DFT results

Formula; Symmetry; Method; Result
α-strontium diphosphate; -; DFT-HSE06; "computed direct gap Eg^dir 6.99 eV; computed band-gap energy (incl. SOC) 6.99 eV"
NdCu2Si2; I4/mmm; DFT-r2SCAN; "Vzz(Cu) -1.46 ×10²¹ V/m²; η of the EFG at Cu 0.00; magnitude of CQ(Cu) 7.76 MHz; frequency of the uppermost Cu NQR line 3.88 MHz; Vzz(Si) 1.67 ×10²¹ V/m²; η of the EFG at Si 0.00"
C12H6N2O2S2; P2_1/c; r2SCAN+rVV10; heat of formation -0.09 eV/atom
Sc5Bi2Sb2; Cmce; DFT-r2SCAN; "per-atom electron population of the occupied Sc(3d) states 1.9; mean energy of the filled scandium 3d states measured from the Fermi level -2.08 eV; per-atom electron population of the occupied Bi(6s) states 1.7; mean energy of the filled bismuth 6s states measured from the Fermi level -11.44 eV; per-atom electron population of the occupied Bi(6p) states 4.0; mean energy of the filled bismuth 6p states measured from the Fermi level -2.93 eV"
CuGeSiP3; Cm; HSE06 + SOC; "largest principal hole effective mass 6.4 m_e; hole density-of-states effective mass 1.1 m_e; 300 K effective density of valence-band states NV 2.8e+19 per cm³"
LaRuZnGa2; P4/mmm; DFT-r2SCAN; "per-atom electron population of the occupied Zn(3d) states 10; mean energy of the filled zinc 3d states measured from the Fermi level -7.16 eV; per-atom electron population of the occupied Ga(4s) states 1.2; mean energy of the filled gallium 4s states measured from the Fermi level -6.44 eV; per-atom electron population of the occupied Ga(4p) states 2.0; mean energy of the filled gallium 4p states measured from the Fermi level -2.75 eV"
Ga2V3O8; C2/c; r2SCAN+U; "B/G ratio 2.39; longitudinal wave velocity 7.27 km s⁻¹; shear-wave speed cs 3.77 km s⁻¹; average acoustic velocity 4.21 km s⁻¹; TD 568 K; κ_min 1.7 W m-1 K-1"
RbGdCl4; P-1; r2SCAN+rVV10 shifted to the HSE06 gap; "photon energy hν at the 1 per micron onset of direct absorption 5.92 eV; computed E_onset − Eg 0.06 eV; photon energy hν at the 10 per micron onset of direct absorption 7.25 eV; 589 nm absorption coefficient due to k-conserving transitions 0.00 per μm; theoretical maximum power conversion efficiency of a 0.5 μm thick solar cell from direct absorption 0.0 %"